DFT results

An O atom (bonded to 2 Ga; 3.76 Å from the defect) at interstitial H (charge +1; as a hydroxyl; nearest metals In at 2.6 Å, In at 2.7 Å, Zn at 2.8 Å, Zn at 3.0 Å and In at 3.1 Å) in low-density amorphous InGaZnO4 (5.53 g/cm³) was studied in HSE06 on r²SCAN geometries (remark: such values missed their lab check; a learned potential made the glass), where its ¹⁷O C_Q equals 5.05 MHz.